Simulation summary

With PBEsol on r2SCAN+rVV10 geometries, we obtain for an unsupported 6-cation-layer ZrO₂ (101) slab cleaved from the tetragonal P42/nmc phase (indexed on a 3.6 × 3.6 × 5.2 Å cell, with 2 H2O taken up on each face, doped with 1 Ge for Zr per 45 Å² cell, dopants in the outermost cation layer) (remark: not checked against measurements) a Ge solution energy with rutile GeO₂ as reactant and monoclinic ZrO₂ as product of -0.239 eV per Ge.